First-principles data

| Formula | Space group | Case | Functional | Remark | Defect formation energy [eV] |
|---|---|---|---|---|---|
| CaClO | - | neutral Vac_O defect in a sheet, 24-atom cell, from the pure elements | DFT (LDA) | doubtful: it includes the strain energy of another functional's geometry | 1.17 |
| Ag₂BiCs₄P | Amm2 | neutral Ag_Bi defect, 32-atom cell, from the pure elements | PET-MAD-S 1.6 (machine-learned potential) | - | 2.53 |
| Ga₃N₅Sr₃ | P-1 | neutral Vac_N defect (site 2 of 5), 44-atom cell, from the pure elements | PET-OMat-S (machine-learned potential) | - | 1.55 |
| TiTaAlC | P-6m2 | neutral Ta-on-Al antisite (next to 6 Al and 6 Ta), 32-atom cell, from the pure elements | MACE-MPA-0 (machine-learned potential) | - | 1.01 |
| CrCuGeS₄ | C2/m | neutral Ge_S defect (next to 1 Cr, 1 Cu and 2 Ge), 28-atom cell, from the pure elements | DFT (LDA) | doubtful: it includes the strain energy of another functional's geometry | 2.44 |
| Hf2V2C3N | Pmmm | neutral V vacancy (next to 4 C and 2 N), 32-atom cell, from the pure elements | MS1 | doubtful: it includes the strain energy of another functional's geometry | 3.35 |
| InMg₂PtSr | I4mm | neutral In_Pt defect, 25-atom cell, from the pure elements | SevenNet-l3i5 (machine-learned potential) | - | 1.58 |
| Ba₃Nb₂O₉Sc | P-3m1 | neutral Sc_Nb defect, 45-atom cell, from the pure elements | DFT-PBEsol | - | -2.38 |